Calculated properties

DFT-HSE06 gives cubic Na3AsSe4 (space group I-43m) a calculated electronic band gap of 1.43 eV. DFT-HSE06 predicts that NpNb2O8 (space group C2/m) has a calculated electronic band gap of 3.64 eV. DFT-r2SCAN predicts that hexagonal ZrPtP (space group P-6m2) has a calculated electronic band gap of 0.00 eV. DFT-HSE06 gives orthorhombic FrHCl2 (space group Immm) a calculated electronic band gap of 6.33 eV. r2SCAN+rVV10 predicts that C16H14BrNO4 (space group P21) has a calculated electronic band gap of 3.71 eV. DFT-HSE06 predicts that Zr3TaN2 (space group Cmcm) has a calculated electronic band gap of 0.00 eV. DFT-HSE06 predicts that hexagonal AcMnCuH6 (space group P-6m2) has a calculated electronic band gap of 0.00 eV. r2SCAN+rVV10 gives cubic TlAg3TiSe4 (space group P-43m) a calculated electronic band gap of 1.47 eV.